formula; system; theory; B–O(leaving group) Wiberg bond index; intrinsic atomic orbital (IAO) charge on the B center [e]; q_IAO(leaving O) [e]
second intermediate in the aqueous cleavage of the B-O bond of B(OH)F-OSi(OH)3 (a cluster model of borosilicate glass) by HF2⁻ with NH4⁺; "3 further explicit waters, etchant at 1 mol/L, its parts already together, associative path; at this point: adduct"; ωB97M-V/SMD//B3LYP-D4; 0.58; 1.02; -0.79